cubic Ca3LiTe4 (space group #221) by r2SCAN+rVV10 → crystal density 4.28 g/cc, energy relative to the most stable decomposition products 125 meV per atom, cohesion energy 3.83 eV per atom, total density of states (TDOS) at E_F 0.53 per eV per atom
monoclinic AgCuNd (space group #12) by DFT-r2SCAN → crystal density 8.32 g/cc, energy relative to the most stable decomposition products 9 meV per atom, total density of states (TDOS) at E_F 0.54 per eV per atom
tetragonal Ag8Al4Na (space group #139) by DFT-r2SCAN → crystal density 7.21 g/cc, energy relative to the most stable decomposition products -12 meV per atom, cohesion energy 3.04 eV per atom, total density of states (TDOS) at E_F 0.22 per eV per atom
tetragonal AsScTe (space group #129) by DFT-r2SCAN → crystal density 6.12 g/cc, energy relative to the most stable decomposition products 73 meV per atom, cohesion energy 4.14 eV per atom, total density of states (TDOS) at E_F 0.32 per eV per atom